Q: What does DFT (PBEsol) give for a (110)-oriented film of Ti-W-Mn compound TiW₂Mn (approximately 9 Å thick)?
A: The work function φ is 4.78 eV.

Task: estimate the DFT (PBEsol) result for the (101̄0) face of Pt-Cu-Ga compound PtCu₄Ga (P3̄m1, trigonal) (thickness t = 7.2 Å).
Answer: work function φ 4.93 eV

Task: estimate the SOGGA result for a (001) film of Fe2PdNi6 (about 7 Å thick (on the ordered crystal's own axes)).
Answer: work function φ 4.47 eV

Task: estimate the HSE06 hybrid DFT result for the (10-10) surface of Os2B3 (P63/mmc) (10.1 Å film).
Answer: work function φ 5.23 eV

Task: estimate the HSE06 hybrid DFT result for the (100) face of Y-Pt-Sn compound Y₂Pt₂Sn (P4/mbm, tetragonal) (thickness t = 11.4 Å).
Answer: work function φ 3.06 eV

Q: What does DFT (PBEsol) give for the (001) surface of Ba3Au2Ge4 (C2/m) (9.0 Å film)?
A: The work function φ is 3.28 eV.

Task: estimate the r2SCAN meta-GGA result for the (110) face of Au-Cu compound AuCu₄ (I4/m, tetragonal) (thickness t = 4.1 Å).
Answer: work function φ 4.28 eV

Task: estimate the r2SCAN meta-GGA result for the (010) surface of Ba2YS3 (C2/m) (18.9 Å film).
Answer: work function φ 2.34 eV

Task: estimate the DFT-LDA result for the (110) face of iridium germanide IrGe₂ (Fm3̄m, cubic) (thickness t = 12.5 Å).
Answer: work function φ 4.58 eV

Task: estimate the SG4 result for the (100) surface of SrRhBi (P21/m) (10.9 Å film).
Answer: work function φ 2.97 eV

Q: What does r2SCAN meta-GGA give for a 2D form of HfTaS₃Se (remark: doubtful)?
A: The work function φ is 5.15 eV.

Task: estimate the HSE06 hybrid DFT result for the (110) surface of RuIr2Co (P4/mmm) (3.8 Å film) (remark: doubtful).
Answer: work function φ 5.04 eV

Task: estimate the DFT (PBEsol) result for the (100) face of W-Mo compound W₃Mo (I4/mmm, tetragonal) (thickness t = 8.9 Å).
Answer: work function φ 4.86 eV

Task: estimate the DFT (PBEsol) result for the (110) face of Mg-Hf-Pt-Bi compound MgHfPt₂Bi₂ (I4̄2d, tetragonal) (thickness t = 6.8 Å).
Answer: work function φ 4.26 eV

Q: What does r2SCAN meta-GGA give for the (101̄0) face of Mo-Pt compound MoPt₅ (P6̄2m, hexagonal) (thickness t = 12.4 Å)?
A: The work function φ is 5.32 eV.

Q: What does optB86b-vdW give for the (112̄0) face of Sc-Ir-Zn compound Sc₂Ir₃Zn (P3̄m1, trigonal) (thickness t = 13.3 Å)?
A: The work function φ is 4.56 eV.

Q: What does DFT (PBEsol) give for the (100) face of La-Ga-Al compound LaGa₃Al (I4mm, tetragonal) (thickness t = 11.2 Å)?
A: The work function φ is 3.87 eV.

Q: What does r²SCAN+D4 give for the (0001) face of Ca-Mg compound CaMg₃ (P6₃/mmc, hexagonal) (thickness t = 10.6 Å)?
A: The work function φ is 3.63 eV.

Task: estimate the SOGGA result for a (110)-oriented film of Ir-Co-Al compound IrCo₂Al (around 7 angstroms thick, outermost aluminum swapped out for silver).
Answer: work function φ 4.95 eV

Task: estimate the DFT (PBEsol) result for the (101) surface of Nb2Cu (I4/mcm) (7.6 Å film).
Answer: work function φ 4.25 eV

Q: What does DFT (PBEsol) give for the (110) face of V-W-Pd compound VWPd₄ (P4/mmm, tetragonal) (thickness t = 3.9 Å)?
A: The work function φ is 4.75 eV.

Task: estimate the HISS result for the (11-20) surface of CoNiCu3 (R3m) (7.4 Å film) (remark: doubtful).
Answer: work function φ 4.22 eV

Task: estimate the r2SCAN meta-GGA result for the (100) face of Au-In compound AuIn₈ (I4/mmm, tetragonal) (thickness t = 14.7 Å).
Answer: work function φ 4.02 eV

Q: What does r²SCAN+SOC give for the (001) surface of Y2Sb (P4/nmm) (8.4 Å film)?
A: The work function φ is 2.44 eV.

Q: What does WC give for a (101̄1)-oriented film of Mg-Zr compound MgZr₂ (around 14 angstroms thick, outermost magnesium swapped out for calcium)?
A: The work function φ is 2.51 eV.

Task: estimate the HSE06 hybrid DFT result for the (110) surface of Hf2Ti3CN4 (I4mm) (4.4 Å film).
Answer: work function φ 2.87 eV

Task: estimate the r2SCAN meta-GGA result for the (101̄0) face of gold chromium telluride AuCrTe₂ (R3̄m, rhombohedral) (thickness t = 5.7 Å).
Answer: work function φ 5.01 eV

Q: What does HSEsol give for the (112̄0) face of Hf-Zr-Ti compound Hf₆ZrTi₂ (P6/mmm, hexagonal) (thickness t = 9.7 Å)?
A: The work function φ is 4.41 eV.

Task: estimate the HSE06 hybrid DFT result for the (112̄0) face of Pt-Ni-Cu-Al compound Pt₂NiCuAl₆ (P3m1, trigonal) (thickness t = 4.1 Å).
Answer: work function φ 4.67 eV

Task: estimate the r2SCAN meta-GGA result for the (110) surface of BaLa8Ir4 (C2/m) (8.2 Å film).
Answer: work function φ 2.61 eV

Q: What does rMGGAC give for the (100) face of Zn-Al compound ZnAl (P4/nmm, tetragonal) (thickness t = 12.7 Å)?
A: The work function φ is 4.03 eV.

Q: What does r2SCAN meta-GGA give for a (110)-oriented film of Zr-Mn-Rh compound Zr₂MnRh (around 11 angstroms thick, outermost manganese swapped out for iron)?
A: The work function φ is 4.15 eV.